compound  space group  functional  remark  excess of the least direct gap over the band gap by DD-r2SCANH [eV]
BeZnTe₂  Pmc2₁  DD-r²SCANH with spin-orbit coupling  -  0.31
BiSiS₃  R3̄  DD-r²SCANH with spin-orbit coupling  -  0.00
BaMg(CO3)2  R-3c  DD-r²SCANH with spin-orbit coupling  -  0.00
GaBaKTeO₆  F4̄3m  DD-r²SCANH with spin-orbit coupling  -  0.00
AlInTeO₆  P312  DD-r²SCANH with spin-orbit coupling  -  0.12
TlLi₅O₄  Pmmn  DD-r²SCANH with spin-orbit coupling  -  0.00
IrLa₃O₆  R3̄  DD-r²SCANH with spin-orbit coupling  -  0.03
K4LiMg2GaAs4  I-42m  DD-r²SCANH with spin-orbit coupling  -  0.04
zinc uranate  Pbcn  DD-r²SCANH with spin-orbit coupling  -  0.02
samarium aluminate  Pnma  DD-r²SCANH  4f levels left out  0.02
Zr₂Sm₂O₅SeS  I4mm  DD-r²SCANH  4f levels left out  0.00
LuBaHO₂  P3₁  DD-r²SCANH with spin-orbit coupling  -  0.07
SnGaF₇  P2₁  DD-r²SCANH with spin-orbit coupling  -  0.00
BeZnMg₂Te₄  Pc  DD-r²SCANH with spin-orbit coupling  -  0.10
AlIn₄As₅  I4̄  DD-r²SCANH with spin-orbit coupling  -  0.00
Zn₃Hg₃Se₄S₂  I4̄2d  DD-r²SCANH with spin-orbit coupling  -  0.00